According to DFT-r2SCAN, CrPt3 in I4/mmm has a formation energy of -0.30 eV per atom.
At the LAK level, Hf4Pt7Ge6 in Im-3m (pressure: 2.5 GPa) shows a computed band gap of 0.00 eV.
According to HSE06+D3(BJ), ZrSnPt3Se10 in P3m1 (+1.6% (0001) biaxial strain) has a volume of 21.4 Å³ per atom.
According to DFT-PBEsol, CrGeAl2 in I4/mmm has a formation energy of -0.01 eV per atom.
According to DFT-r2SCAN, Cu4InGaAl2S8 in Amm2 (+1% uniaxial strain along [100]) has a hole mass (harmonic mean over directions) of 0.611 m_e, an energy relative to the unstrained cell of 0.565 meV/atom and a uniaxial stress, positive in tension of 1.014 GPa.
According to MACE-MPA-0 (machine-learned potential), MgSnCSe in Aem2 has a formation energy of 0.06 eV per atom.
According to DFT-r2SCAN, ZrIrAl in P-62m has a formation energy of -1.01 eV per atom.
At the mBEEF level, AuCu3-type PuAl3 (+1.5% (001) biaxial strain) shows a magnetic moment of 0.00 μB per atom.
According to DFT-r2SCAN, Ni3Cu7 in C2/m has a density of states within about 0.2 eV of the Fermi level of 0.554 states/eV per atom.
At the DFT-HSE06 level, Lu3AlO6 in Cmc2_1 (+2.4% (100) biaxial strain) shows a longest distance from Lu to its first shell of neighbours of 2.558 Å and a strain normal to the (100) plane of -1.179 %.
According to DFT-r2SCAN, HfNb3CN2 in Imm2 has a density of states within about 0.2 eV of the Fermi level of 0.419 states/eV per atom.
At the DFT-HSE06 level, Cu4InAl in C2/m shows a density of states within about 0.2 eV of the Fermi level of 0.192 states/eV per atom.
At the SevenNet-l3i5 (machine-learned potential) level, ScTi2AlO6 in R3 shows an elastic constant C44 of 67.50 GPa, a Poisson's ratio (Hill average) of 0.342, a longitudinal speed of sound in a polycrystal of 8.340 km/s, a transverse speed of sound in a polycrystal of 4.086 km/s and an elastic Debye temperature of 624.0 K.
According to LDA+U, Cs2CuRhF6 in Fm-3m (remark: without LO-TO splitting) has a highest zone-center phonon of 457 cm⁻¹.
At the r2SCAN+D3(BJ) level, Pd3TiTeSe7 in Cm shows a density of states within about 0.4 eV of the Fermi level of 0.342 states/eV per atom.
At the SCAN level, inverse Heusler Fe2CoSi in F-43m shows a density of states within about 0.2 eV of the Fermi level of 0.313 states/eV per atom, a mean Fermi velocity of 4.973 10⁵ m/s, a spin polarisation near the Fermi level of 71.35 % and a largest spin moment on one atom of 2.778 μB.